[DFT (r2SCAN)] YScCTe [P-6m2]: interband contribution to ε2 at 3 eV = 6.9, interband contribution to ε2 at 5 eV = 8.6
[DFT (r2SCAN)] orthorhombic LaPd₅Ga₇ [Imm2, no. 44]: interband contribution to ε2 at 0.5 eV = 98, interband contribution to ε2 at 0.75 eV = 76, interband contribution to ε2 at 1 eV = 46, interband contribution to ε2 at 1.25 eV = 33, interband contribution to ε2 at 1.5 eV = 26, interband contribution to ε2 at 2 eV = 18
[DFT (r2SCAN)] orthorhombic LaMg₂Cu [Cmcm, no. 63]: interband contribution to ε2 at 0.5 eV = 49, interband contribution to ε2 at 0.75 eV = 52, interband contribution to ε2 at 1 eV = 34, interband contribution to ε2 at 1.25 eV = 30, interband contribution to ε2 at 1.5 eV = 36, interband contribution to ε2 at 2 eV = 22
[DFT (r2SCAN)] antiperovskite manganese copper nitride [Pm-3m, no. 221]: interband contribution to ε2 at 0.5 eV = 16, interband contribution to ε2 at 0.75 eV = 22, interband contribution to ε2 at 1 eV = 18, interband contribution to ε2 at 1.25 eV = 14, interband contribution to ε2 at 1.5 eV = 13, interband contribution to ε2 at 2 eV = 17
[DFT (r2SCAN)] tetragonal Sr₂Rh₃CuGa₄ [P-4m2, no. 115]: interband contribution to ε2 at 3 eV = 8.3, interband contribution to ε2 at 5 eV = 3.8
[DFT (r2SCAN)] orthorhombic Y₃Ag₃Al₈ [Immm, no. 71]: interband contribution to ε2 at 3 eV = 19, interband contribution to ε2 at 5 eV = 5.9
[DFT (r2SCAN)] Nb3AuN [Cmcm]: interband contribution to ε2 at 3 eV = 19, interband contribution to ε2 at 5 eV = 9.1
[DFT (r2SCAN)] tetragonal Sr₂IrCuC [P4/mmm, no. 123]: interband contribution to ε2 at 3 eV = 6.5, interband contribution to ε2 at 5 eV = 3.2
[DFT (r2SCAN)] NbMnSi [P4/nmm]: interband contribution to ε2 at 3 eV = 18, interband contribution to ε2 at 5 eV = 8.7
[DFT (r2SCAN)] trigonal Sr₃Al₂TiO₉ [P-3m1, no. 164]: interband contribution to ε2 at 3 eV = 0.24, interband contribution to ε2 at 5 eV = 2.7
[DFT (r2SCAN)] rhombohedral BaRh₂Zn [R3m, no. 160]: interband contribution to ε2 at 0.5 eV = 22, interband contribution to ε2 at 0.75 eV = 27, interband contribution to ε2 at 1 eV = 23, interband contribution to ε2 at 1.25 eV = 18, interband contribution to ε2 at 1.5 eV = 15, interband contribution to ε2 at 2 eV = 15
[DFT (r2SCAN)] cubic HfCoNiAl [F-43m, no. 216]: interband contribution to ε2 at 0.5 eV = 8.7, interband contribution to ε2 at 0.75 eV = 12, interband contribution to ε2 at 1 eV = 15, interband contribution to ε2 at 1.25 eV = 16, interband contribution to ε2 at 1.5 eV = 16, interband contribution to ε2 at 2 eV = 29
[DFT (r2SCAN)] La3Ga2Si4 [C2/m]: interband contribution to ε2 at 3 eV = 13, interband contribution to ε2 at 5 eV = 7.7
[DFT (r2SCAN)] tetragonal VWMo₂ [P4/mmm, no. 123]: interband contribution to ε2 at 3 eV = 22, interband contribution to ε2 at 5 eV = 18
[r2SCAN+rVV10] tetragonal Ba₅InI₄ [I4/m, no. 87]: interband contribution to ε2 at 3 eV = 2.6, interband contribution to ε2 at 5 eV = 1.6
[DFT (r2SCAN)] tetragonal Nd₂Rh₂In [P4/mbm, no. 127]: interband contribution to ε2 at 0.5 eV = 103, interband contribution to ε2 at 0.75 eV = 59, interband contribution to ε2 at 1 eV = 41, interband contribution to ε2 at 1.25 eV = 33, interband contribution to ε2 at 1.5 eV = 34, interband contribution to ε2 at 2 eV = 20
[DFT (r2SCAN)] tetragonal CaTiPt₂ [P4/mmm, no. 123]: interband contribution to ε2 at 3 eV = 9.4, interband contribution to ε2 at 5 eV = 11
[DFT (r2SCAN)] MgZrRh [P4/nmm]: interband contribution to ε2 at 3 eV = 17, interband contribution to ε2 at 5 eV = 8.2
[DFT (r2SCAN)] tetragonal Sc₄GeS₃ [I4/mmm, no. 139]: interband contribution to ε2 at 0.5 eV = 14, interband contribution to ε2 at 0.75 eV = 7.4, interband contribution to ε2 at 1 eV = 3.3, interband contribution to ε2 at 1.25 eV = 5.2, interband contribution to ε2 at 1.5 eV = 5.1, interband contribution to ε2 at 2 eV = 8.0
[DFT (r2SCAN)] monoclinic Pd₃Ag₄ [C2/m, no. 12]: interband contribution to ε2 at 0.5 eV = 40, interband contribution to ε2 at 0.75 eV = 27, interband contribution to ε2 at 1 eV = 24, interband contribution to ε2 at 1.25 eV = 20, interband contribution to ε2 at 1.5 eV = 19, interband contribution to ε2 at 2 eV = 15
[DFT (r2SCAN)] orthorhombic La₂CuAu₃ [Fmmm, no. 69]: interband contribution to ε2 at 3 eV = 6.1, interband contribution to ε2 at 5 eV = 6.3
[DFT (r2SCAN)] Pd3Ag2Al [Cmmm]: interband contribution to ε2 at 0.5 eV = 60, interband contribution to ε2 at 0.75 eV = 32, interband contribution to ε2 at 1 eV = 23, interband contribution to ε2 at 1.25 eV = 21, interband contribution to ε2 at 1.5 eV = 18, interband contribution to ε2 at 2 eV = 12
[DFT (r2SCAN)] hexagonal Zr₃CoAl₃Si₂ [P-62m, no. 189]: interband contribution to ε2 at 3 eV = 19, interband contribution to ε2 at 5 eV = 12
[DFT (r2SCAN)] orthorhombic Mg₂Zn [Pnma, no. 62]: interband contribution to ε2 at 3 eV = 5.2, interband contribution to ε2 at 5 eV = 1.0
[DFT (r2SCAN)] CoNi6Zn [P4/mmm]: interband contribution to ε2 at 3 eV = 11, interband contribution to ε2 at 5 eV = 4.8
[DFT (r2SCAN)] trigonal Sr₂Ag₆Sn [P-3m1, no. 164]: interband contribution to ε2 at 0.5 eV = 65, interband contribution to ε2 at 0.75 eV = 74, interband contribution to ε2 at 1 eV = 33, interband contribution to ε2 at 1.25 eV = 31, interband contribution to ε2 at 1.5 eV = 24, interband contribution to ε2 at 2 eV = 15
[DFT (r2SCAN)] orthorhombic YFeCo [Imma, no. 74]: interband contribution to ε2 at 0.5 eV = 33, interband contribution to ε2 at 0.75 eV = 35, interband contribution to ε2 at 1 eV = 41, interband contribution to ε2 at 1.25 eV = 43, interband contribution to ε2 at 1.5 eV = 29, interband contribution to ε2 at 2 eV = 23
[DFT (r2SCAN)] tetragonal La₄Cu₃O₄Se₄ [I-42m, no. 121]: interband contribution to ε2 at 3 eV = 0.93, interband contribution to ε2 at 5 eV = 3.6
[DFT (r2SCAN)] orthorhombic Ca₃Zn₈ [Immm, no. 71]: interband contribution to ε2 at 0.5 eV = 88, interband contribution to ε2 at 0.75 eV = 54, interband contribution to ε2 at 1 eV = 28, interband contribution to ε2 at 1.25 eV = 17, interband contribution to ε2 at 1.5 eV = 13, interband contribution to ε2 at 2 eV = 8.2
[DFT (r2SCAN)] CaMgAuGa [Cmc21]: interband contribution to ε2 at 3 eV = 12, interband contribution to ε2 at 5 eV = 3.3
[DFT (r2SCAN)] tetragonal Fe₃Al (triiron aluminide) [P4/mmm, no. 123]: interband contribution to ε2 at 0.5 eV = 64, interband contribution to ε2 at 0.75 eV = 61, interband contribution to ε2 at 1 eV = 31, interband contribution to ε2 at 1.25 eV = 22, interband contribution to ε2 at 1.5 eV = 18, interband contribution to ε2 at 2 eV = 18
[DFT (r2SCAN)] orthorhombic Hf₃S₄ [Cmmm, no. 65]: interband contribution to ε2 at 3 eV = 2.2, interband contribution to ε2 at 5 eV = 4.5